Computed values

Crystal & Space group & Functional & Remark & Formation energy referenced to the R-3 phases of ZnTiO$_3$ and MgTiO$_3$ [meV atom⁻¹] \\
\hline
MgZnTi2O6 & R3 & DFT-LDA & doubtful: it includes the strain energy of another functional's geometry & -2.438 \\